Computed values

r2SCAN predicts that the Nb6PdAu (211) surface (Pm-3) has a workfunction of 3.99 eV.

r2SCAN predicts that the (10-10) surface of Ti3N (R-3c) has a workfunction of 3.18 eV.

r2SCAN gives the VMo (210) surface (Pm-3m) a workfunction of 4.13 eV.

r2SCAN predicts that the Mo3ON (10-13) surface (P-3m1) has a workfunction of 4.92 eV.

r2SCAN gives the Hf6MnOs5 (323) surface (Immm) (non-spin-polarized) a workfunction of 3.70 eV.

r2SCAN gives the (001) surface of NbB2 (C2/m) a workfunction of 6.43 eV. As measured, NbB2 (P6/mmm) has a work function of 3.65 eV (thermionic emission).

r2SCAN gives the Zr2TiSi (211) surface (P42/n) a workfunction of 4.02 eV.

r2SCAN gives the (310) surface of Mg13Cd4Al12 (I-43m) a workfunction of 3.95 eV.

r2SCAN+rVV10 gives the BiNiFeSbS2 (10-2) surface (P21) a workfunction of 4.54 eV.

r2SCAN predicts that the TiMo2In (001) surface (P4/nmm) has a workfunction of 3.56 eV.

r2SCAN gives the NiPtBe2 (110) surface (Fm-3m) (non-spin-polarized) a workfunction of 5.26 eV.

r2SCAN predicts that the La3Si2O (101) surface (C2/c) has a workfunction of 2.95 eV.